Simulation summary

Q: What does DFT-LDA give for a neutral Al vacancy in Cu2InAlS2Se2 (space group C2) (32-atom cell, from the pure elements) (remark: doubtful: it includes the strain energy of another functional's geometry)?
A: The formation enthalpy is 3.8 eV.

Q: What does HSE give for the (1 1 0) facet of tantalum mononitride (space group No. 109) (17.4 Å thick layer)?
A: The surface energy per unit area is 3.3 J m⁻².